DFT results

Q: What does PBEsol + harmonic transition-state theory on rescaled r2SCAN geometries and vibrations give for migration of the argon interstitial in molybdenum mononitride (No. 62) (kick-out configuration with Ar in place of N at the energy minimum, transport along the fastest axis [010]) (remark: not checked against measurements; the small cell strains the interstitial, raising its energy; the barrier along one axis is at rougher settings; one hop wasn't confirmed by a DFT saddle, so a barrier may be higher; most of the impurity would be trapped at vacancies, so a measured diffusivity would be lower)?
A: The common logarithm of the diffusion constant in m² s⁻¹ at 100 °C is -42.5, the common logarithm of the diffusion constant in m² s⁻¹ at 400 °C is -26.8, the common logarithm of the diffusion constant in m² s⁻¹ at 800 °C is -19.6, the activation energy for diffusion from the Arrhenius slope at 400 °C is 2.60 eV and the log₁₀[D₀/(m² s⁻¹)] at 400 °C is -7.3.